First-principles data

| compound | symmetry | measured | theory | Debye temperature [K] |
|---|---|---|---|---|
| cobalt triantimonide | Im-3 | Debye temperature 307 K (skutterudite) | HSE06+D3 | 361 |